Calculations on nitrogen vacancy near the interface of silicon (111) with Si3N4 (3-coordinated site (all Si) in amorphous Si3N4, 1.2 Å away from interface 1) with HSE06 hybrid DFT (remark: one site in one model; a metastable level; this method missed its lab check) yield a 0/-1 trap level above the silicon valence band edge of 0.05 eV, an energy from the 0/-1 defect level up to the conduction band minimum of silicon of 1.07 eV, a 0/-1 trap level above the valence band edge of amorphous Si3N4 of 1.54 eV and a depth of the (0/-1) defect level below the conduction band edge of amorphous Si3N4 of 2.90 eV.

With HSE06 hybrid DFT, we obtain for a K_Nb center in ferroelectric LiNbO3 in R3c (chemical potentials referenced to the elemental phases) (remark: a hybrid suits this metal reservoir poorly; not checked against measurements) an E_f(q = -4, E_F = E_VBM) of 20.38 eV.

Calculations on the gas-phase protolysis Co(CH2CHCH2)(CO)3 + H2O2 → Co(OOH)(CO)3 + CH3CHCH2 with transition-state theory with Eckart tunneling on ωB97M-V//ωB97X-D3(BJ) (remark: this method missed its lab check on rates; needs a change of spin, so may be far slower; another path, which needs no crossing of spins, may set the rate) yield a log10 of the reactive fraction of collisions (spin-triplet route, 100 °C, infinite-pressure limit) of -14.9, a log10 of the reactive fraction of collisions (spin-triplet route, 200 °C, infinite-pressure limit) of -12.5, a log10 of the reactive fraction of collisions (spin-triplet route, 300 °C, infinite-pressure limit) of -10.9 and a log10 of the reactive fraction of collisions (spin-triplet route, 400 °C, infinite-pressure limit) of -9.7.

With transition-state theory on HSE06//r²SCAN+rVV10 with r²SCAN+rVV10's prefactor, we obtain for a single Mg adatom on monolayer 1T-HfS2 (remark: the same calculation in r2SCAN+rVV10 missed its lab check on barriers; the program warned about an electronic state; may depend on the cell and k-mesh) a single-path hopping rate in the most favourable direction at 25 °C of 8.1e+07 s⁻¹, a single-path hopping rate in the most favourable direction at 100 °C of 9.2e+08 s⁻¹, a single-path hopping rate in the most favourable direction at 250 °C of 1.5e+10 s⁻¹ and a single-path hopping rate in the most favourable direction at 400 °C of 6.9e+10 s⁻¹.